DFT results

With DFT-PBEsol, we obtain for a neutral Cu-on-Al antisite defect (Cu_Al) (14-fold site) in IrCuAl2 (Cmme, #67) (calculated in a cell of 32 atoms) a density of states within about 0.4 eV of the Fermi level of 0.191 states/eV per atom.
Calculations on substitutional Pb on the Ge site (Pb_Ge) (4-fold site) in SnGe2Si3N8 (R3m, #160) (sublattice concentration 1/4) with N12 yield a calculated widest gap near the Fermi level of 1.576 eV and a calculated gap between filled and empty levels of 1.576 eV.
Calculations on a neutral In-on-Cu antisite in CuInCl4 (I-4) (30-atom cell, from the pure elements) with AM05 (remark: doubtful: it includes the strain energy of another functional's geometry) yield a formation energy of 0.0 eV.
Calculations on B substituting for C (next to 3 Ge and 1 Si) in Ge3SiC (Cm) (1 in 6) with DFT (LDA) yield a density of states within about 0.4 eV of the Fermi level of 0.094 states/eV per atom.
With r²SCAN+D3(BJ), we obtain for the BaAl2Te4(100) surface (P4/nbm, #125) (16.9 Å thick film) an electron affinity of 3.6 eV.
Calculations on substitutional Al on the Sn site (Al_Sn) in Au7AgIn2Sn2 (C2/m, #12) (sublattice concentration 1/4) with DFT-r2SCAN yield a lattice constant a of 5.558 Å, a lattice constant b of 5.558 Å, a lattice constant c of 17.39 Å, a mean distance from the doped site to its 5 nearest neighbours of 2.790 Å and a change in volume per atom of -1.308 %.
With PET-OMat-S (machine-learned potential), we obtain for Ru5Co3 (P3m1) (remark: without LO-TO splitting) a highest zone-center phonon of 264 cm⁻¹.
Calculations on a neutral Pd vacancy (V_Pd) (7-fold site) in CaPd3Ge2 (P6_3/mmc, #194) (calculated in a cell of 36 atoms) with DFT-PBEsol yield a density of states within about 0.4 eV of the Fermi level of 0.434 states/eV per atom.
With DFT-PBEsol, we obtain for Pd substituting for Pt (next to 12 Pt) in RhPt4 (R-3m) (1 in 28) a substitution energy of -0.1 eV.
Calculations on K2Mg2AsBi (P4mm, #99) with DFT-HSE06 yield a volume of 30 Å³ per atom.
With DFT-PBEsol, we obtain for RhAg3Zn4 (P4/mmm, #123) a calculated band gap of 0.0 eV.
With DFT-HSE06, we obtain for the (010) surface of Mg2PtAg3O6 (C2/m) (13.8 Å film) a density of states within about 0.2 eV of the Fermi level of 0.379 states/eV per atom.
Calculations on the KNaHg2Br6(11-20) surface (R-3, #148) (3.6 Å thick film) with EV93 yield an ionization energy of 6.1 eV.
With vdW-DF-cx, we obtain for Ag2CuTaTe4 (P-42m) a shear modulus (Hill average) of 12.05 GPa, a Young's modulus (Hill average) of 31.87 GPa, an elastic constant C11 of 53.93 GPa, an elastic constant C12 of 18.33 GPa, an elastic constant C13 of 18.48 GPa and an elastic constant C33 of 50.48 GPa.
With DFT-HSE06, we obtain for substitutional As on the P site (As_P) in BaThP2O8 (C2/c, #15) (sublattice concentration 1/8) a lattice constant a of 12.74 Å, a lattice constant b of 5.475 Å, a lattice constant c of 9.686 Å, a mean distance from the doped site to its 4 nearest neighbours of 1.681 Å and a change in volume per atom of 1.049 %.
With GFN1-xTB (tight binding), we obtain for Bi8TeSe3S2 (Pm, #6) a volume of 27 Å³ per atom.
With HISS, we obtain for the (010) surface of FeSbSe (P21/c) (6.0 Å film) a calculated smallest direct gap of 1.454 eV.
With DFT-r2SCAN, we obtain for a neutral C vacancy (V_C) (site 1 of 2) in ordered Sn0.5Ge6.5C (Cm, #8) (calculated in a cell of 48 atoms) a mean outward shift of the defect site's first shell of neighbours of -0.926 Å and a largest shift of a host atom of 0.926 Å.
Calculations on substitutional K on the Ba site (K_Ba) in Ba2TiSnO6 (Fm-3m, #225) (sublattice concentration 1/8) with SCAN (remark: doubtful: it includes the strain energy of another functional's geometry) yield a substitution energy of 4.7 eV.
With DFT (LDA), we obtain for a neutral In vacancy (V_In) in InGa3AlP5 (P1, #1) (relative to the pure elements, supercell of 40 atoms) (remark: doubtful: it includes the strain energy of another functional's geometry) a formation energy of 4.2 eV.
With rev-vdW-DF2, we obtain for a nanosheet of SnZnS2 (Cm, #8) (1-layer) (remark: doubtful) an ionization energy of 6.0 eV.
With SevenNet-l3i5+D3(BJ) (machine-learned potential), we obtain for substitutional Hf on the Sc site (Hf_Sc) in YScIn2N4 (C2/m, #12) (sublattice concentration 1/4) a substitution energy of -0.1 eV.
Calculations on substitutional As on the In site (As_In) in chalcopyrite copper indium diselenide (As doping level: 25%) with M06-SX yield a calculated widest gap near the Fermi level of 0.919 eV and a calculated gap between filled and empty levels of 0.919 eV. Measurements on undoped CuInSe2 (chalcopyrite, I-42d) find a band gap of 0.98 eV.
Calculations on the Sc5NiAg4(110) surface (P4/mmm, #123) (9.3 Å thick film) with DFT (LDA) yield a density of states within about 0.2 eV of the Fermi level of 0.984 states/eV per atom.